Simulation summary

We ran r2SCAN+rVV10 on the reaction Zn-O-H* + Sn(NMe2)4 → Zn-O-Sn(NMe2)3* + HNMe2 (next cycle's ligand exchange; following O-H* + ZnMe2 → O-ZnMe* + CH4 and then O-ZnMe* + H2O → O-Zn(OH)* + CH4; the grafted Zn is bonded to one O and one OH of the surface) on α-cristobalite SiO2(101) with 4.9 single silanols per nm² (1.63 nm² cell) and found that its final length of the Sn-O bond formed in the reaction is 1.95 Å.

When an O atom (bonded to 4 In; 2.63 Å from the defect) at an O vacancy holding two H (charge 0; as two H on metals; the missing O was bonded to 3 In and 1 Ga; nearest metals In at 2.1 Å, Ga at 2.2 Å, In at 2.4 Å, In at 2.4 Å and Ga at 3.7 Å) in amorphous In-Ga-Zn oxide (In:Ga:Zn = 3:2:1) is calculated with r2SCAN meta-GGA (remark: not checked against measurements; a learned potential made the glass; with the core hole its sign may differ), the ΔE_B(O 1s, initial state) with respect to the pristine-film O average is -0.23 eV and the initial-state O 1s core-level shift (CLS) from the same atom's binding energy in the pristine structure is -0.17 eV.

When a regular As-As bond with an added H atom near the Al2O3/As-terminated In0.5Ga0.5As(001) interface (within In0.5Ga0.5As at 1.2 Å from interface 2, formed by Al2O3 and the lower In0.5Ga0.5As(001) surface terminated by arsenic) is calculated with HSE06 hybrid DFT (remark: one site in one model; one charge is only metastable; the passivant doesn't stay bonded at the defect; includes a wider rearrangement of the stack; this method missed its lab check), the (+2/+1) charge transition level above the VBM of In0.5Ga0.5As is -1.48 eV, the (+1/0) charge transition level above the VBM of In0.5Ga0.5As is 0.98 eV and the (+1/-1) charge transition level above the VBM of In0.5Ga0.5As is 0.64 eV.

When In-site Y in InAlP2 (space group P-4m2) is calculated with DD-RSH-CAM, the minimum Y–P interatomic distance in charge state 0 is 2.65 Å and the off-center distance of the Y dopant, charge state 0 is 0.02 Å.

When the reaction Al-O + H2 → Al-H + H-O of one molecule with one Al-O bond in glassy Al3O3N (attack at Al bearing 2 O and 2 N, one 1.79 Å bond chosen as representative, leaving O attached to 3 Al with its other bonds 119° and 139° from it) is calculated with PBE0-D3(BJ) on r2SCAN+rVV10 geometries (remark: the same calculation in r2SCAN+rVV10 missed its lab check on reaction energies; a learned potential made the glass; other bonds change too; the search is unsure in glasses with a metal; the attacked bond doesn't fully break), the reaction energy relative to the gas-phase molecule and the pristine glass (negative = exothermic) is 2.01 eV.

When diffusion of the pair of substitutional Ag and a vacancy on Ru sites along the Σ5 (310)[001] symmetric tilt grain boundary in CsCl-type RuAl is calculated with RPBE (remark: not checked against measurements), the migration activation energy E_a,m parallel to [001] is 2.58 eV.

When an In atom (bonded to 5 O; 3.20 Å from the defect) at an O vacancy (charge +2; the missing O was bonded to 3 In; nearest metals In at 2.2 Å, In at 2.3 Å, In at 2.4 Å, In at 3.1 Å and In at 3.2 Å) in amorphous In2O3 is calculated with r2SCAN meta-GGA (remark: not checked against measurements; a learned potential made the glass; without the cell's charged background, about 0.2 eV higher per unit of positive charge; with the core hole its sign may differ), the ΔE_B(In 1s, initial state) with respect to the pristine-film In average is 0.41 eV and the initial-state In 1s core-level shift (CLS) from the same atom's binding energy in the pristine structure is 0.08 eV.

When an O–Si defect pair (O_i–Si_C) in 4H-SiC (4H polytype, charge +1, spin 1/2, on the quasi-cubic site of C, about C1 symmetry, nucleus: C with 4 Si at 1.86 to 1.90 Å, 3.08 Å from the atom with the most spin, mean of 2 alike) is calculated with PBEsol on HSE06 geometries (remark: this charge is never the stable one), the isotropic ¹³C hyperfine coupling constant is 11.7 MHz, the dipolar ¹³C hyperfine coupling constant T (A∥ = a_iso + 2T) is 3.00 MHz and the Voronoi spin population of the atom is 0.030 electrons.